First-principles data

Calculations on a sulfur–tungsten divacancy (VS–VW) in 2H-tungsten disulfide in P63/mmc (2H polytype, at the measured lattice, charge 0, atom: S with 2 W at 2.35 to 2.37 Å and 1 S at 3.04 Å, 2.5 Å from the defect) with HSE06 ΔSCF on r²SCAN geometries (remark: such values missed their lab check, which had only other elements) yield a S 2p core-level binding energy shift from the defect-free crystal of -1.22 eV. Calculations on S on O's site next to a vacancy of O in monoclinic HfO2 in P21/c (charge 0, on the O site with 3 Hf at 2.04 to 2.14 Å, atom: S with 5 Hf at 2.36 to 3.21 Å and 7 O at 2.68 to 2.96 Å, part of the defect) with r²SCAN ΔSCF (remark: such values missed their lab check, which had only other elements) yield a S 2p core-level binding energy shift relative to substitutional S on the O site in charge state 0 of 0.09 eV, a S 2p BE shift due to initial-state effects, relative to the S-on-O defect at q = 0 of 0.19 eV and a core-hole screening contribution to the S 2p binding-energy shift with respect to substitutional S_O with charge 0 of -0.10 eV. With HSE06 ΔSCF on r²SCAN geometries, we obtain for the complex formed by substitutional sulfur on the oxygen site and a native oxygen interstitial (S_O–O_i) in low quartz (silica) (charge 0, atom: S with 1 O at 1.69 Å and 1 Si at 2.07 Å, part of the defect) (remark: such values missed their lab check, which had only other elements) a S 2p core-level binding energy shift relative to substitutional S on the O site in charge state 0 of 1.28 eV.